We ran HISS on Pt_Si near the interface of HfO2/SiO2 on Si0.75Ge0.25(001) strained to Si (interface 1 (upper (001) face of Si0.75Ge0.25 under SiO2), 3.1 Å into Si0.75Ge0.25) (remark: one site in one model; shallow levels aren't counted) and found that its equilibrium charge state with E_F = E_VBM of Si0.75Ge0.25 is 0.00 e and its q (E_F at Si0.75Ge0.25 CBM) is -1 e.
When a Ge vacancy near the interface of pseudomorphic Si on Si0.75Ge0.25(001) (Si0.75Ge0.25 side of interface 1, d = 7.5 Å, NN = 2 Ge + 2 Si) is calculated with DFT (r2SCAN) (remark: one site in one model; shallow levels aren't counted; a nearby site is lower; a lower state of another sort isn't counted; includes a wider rearrangement of the stack), the equilibrium charge state with E_F = E_VBM of Si0.75Ge0.25 is 0.00 e and the q (E_F at Si0.75Ge0.25 CBM) is -2 e.
When interstitial H near the interface of SiO2 on Si0.75Ge0.25(110) strained to Si (9.5 Å into the Si0.75Ge0.25 from interface 2, bonded to 2 Si at charge +1, bonded to 1 Si at charge -1) is calculated with hybrid DFT (HSE06) (remark: one site in one model; shallow levels aren't counted), the equilibrium charge state with E_F = E_VBM of Si0.75Ge0.25 is 1 e and the q (E_F at Si0.75Ge0.25 CBM) is -1 e.